formula & symmetry & method & slope of ω(P) for the highest-energy phonon [cm-1/GPa] & Grüneisen parameter of the highest-frequency mode & minimum mode Grüneisen parameter for frequencies at or above 50 cm-1 & K [GPa] \\
\hline
Sc6Al2N & No. 225 & r²SCAN & 7.8 & 1.34 & 0.49 & 83 \\